First-principles data

Task: estimate the PBE result for SrMgSn in Pnma, #62.
Answer: compression modulus 36 GPa

Task: estimate the r²SCAN result for NbNiB in Pnma.
Answer: compression modulus 271 GPa

Q: What does PBE give for RbPN2 in R-3m, #166?
A: The compression modulus is 134 GPa.

Q: What does r²SCAN give for TaIr7 in Fmmm, #69?
A: The compression modulus is 357 GPa.

Q: What does r²SCAN give for GdRhPd5Bi in P4/mmm, #123?
A: The compression modulus is 147 GPa.

Q: What does r²SCAN give for MgCuAs in P-62m?
A: The compression modulus is 89 GPa.

Task: estimate the r²SCAN+rVV10 result for SrRh2As2 in I4/mmm, #139.
Answer: compression modulus 89 GPa

Q: What does r²SCAN give for C15b AuBe5?
A: The compression modulus is 145 GPa.

Q: What does r²SCAN+rVV10 give for Tl2TeCl6 in Fm-3m, #225?
A: The compression modulus is 23 GPa.

Q: What does r²SCAN give for GdZrF7 in P21?
A: The compression modulus is 50 GPa.

Q: What does r²SCAN give for Pr4Al3Si5 in Pmm2, #25?
A: The compression modulus is 86 GPa.

Task: estimate the r²SCAN result for Cr2CoIr2B4 in Cmmm, #65.
Answer: compression modulus 257 GPa

Q: What does r²SCAN+rVV10 give for RbCoGe2O6 in P-31m, #162?
A: The compression modulus is 91 GPa.

Q: What does r²SCAN give for HgNi2SbTe2 in P6_3/mmc, #194?
A: The compression modulus is 27 GPa.

Q: What does PBE give for TiNb3WC5 in R3m, #160?
A: The compression modulus is 303 GPa.

Q: What does r²SCAN give for LaMg2Ni in Cmcm, #63?
A: The compression modulus is 53 GPa.

Q: What does r²SCAN give for K2AuBS4 in I4/mcm, #140 (spin-restricted)?
A: The compression modulus is 35 GPa.

Q: What does r²SCAN give for GdAuBi in F-43m, #216?
A: The compression modulus is 70 GPa.

Task: estimate the r²SCAN result for CaBeC in P6_3/mmc, #194.
Answer: compression modulus 109 GPa

Q: What does r²SCAN give for Li2CoAlO4 in R-3m, #166?
A: The compression modulus is 160 GPa.

Q: What does r²SCAN give for Ti5Be2B4 in Imm2, #44?
A: The compression modulus is 174 GPa.

Q: What does r²SCAN give for CaPdPb in P-62m, #189?
A: The compression modulus is 65 GPa.

Q: What does r²SCAN give for hexagonal GdPdAl?
A: The compression modulus is 97 GPa.

Q: What does PBE give for NaAuS in Fddd, #70?
A: The compression modulus is 34 GPa.